Cs2Te5 in No. 63, (131) slab by r2SCAN → surface energy per unit area 0.16 J m⁻²
SrLaMgTaO6 in P21, (11-1) surface by r2SCAN → surface energy per unit area 1.44 J m⁻²
Zn7MgO8 in No. 8, (001) slab by r2SCAN → surface energy per unit area 1.14 J m⁻²
Pt3Fe13 in No. 38, (001) slab by r2SCAN → surface energy per unit area 2.21 J m⁻²
TeSe in No. 1, (010) slab by r²SCAN+rVV10 → surface energy per unit area 0.22 J m⁻²
Sn2Sb2Te5 in No. 164, (0001) slab by r2SCAN → surface energy per unit area 0.04 J m⁻²
Zn5Te4Se in Imm2, (152) surface by r²SCAN+rVV10 → surface energy per unit area 0.45 J m⁻²
CsAsF4 in No. 4, (11-2) slab by r2SCAN → surface energy per unit area 0.13 J m⁻²
Al3Zn in No. 221, (211) slab by r2SCAN → surface energy per unit area 0.96 J m⁻²
GaLaTeO6 in No. 149, (20-21) slab by r2SCAN (remark: may be polar) → surface energy per unit area 1.28 J m⁻²
In2Nb3TaC2 in No. 156, (10-10) slab by r2SCAN → surface energy per unit area 1.87 J m⁻²
Ba3AsP2 in No. 189, (11-22) slab by r²SCAN+rVV10 (remark: may be polar) → surface energy per unit area 0.77 J m⁻²
Zr3HfN2 in No. 164, (10-11) slab by r2SCAN → surface energy per unit area 1.90 J m⁻²
perovskite TcCaO3, (121) slab by r2SCAN → surface energy per unit area 1.56 J m⁻²
PtHoSb in No. 216, (331) slab by r²SCAN+rVV10 (remark: may be polar) → surface energy per unit area 1.65 J m⁻²
NiNbAs2 in No. 62, (103) slab, spin-restricted by r2SCAN → surface energy per unit area 1.32 J m⁻²
CrSmS3 in No. 62, (103) slab by r²SCAN+rVV10 → surface energy per unit area 1.11 J m⁻²
Ga2Mn5Si in No. 139, (116) slab by r2SCAN → surface energy per unit area 1.62 J m⁻²
takedaite (Ca3B2O6), (01-15) slab by r2SCAN → surface energy per unit area 0.87 J m⁻²
half-Heusler ZnLiAs, (110) slab by r²SCAN+rVV10 → surface energy per unit area 0.72 J m⁻²
cubic antiperovskite Mg3SbN, (100) slab by r²SCAN+rVV10 → surface energy per unit area 1.20 J m⁻²
OsNb8 in No. 139, (101) slab by r2SCAN → surface energy per unit area 2.65 J m⁻²
BiCa2O4 in No. 55, (011) slab by r2SCAN → surface energy per unit area 0.67 J m⁻²
YBe2B5O11 in No. 33, (301) slab by r2SCAN (remark: may be polar) → surface energy per unit area 1.48 J m⁻²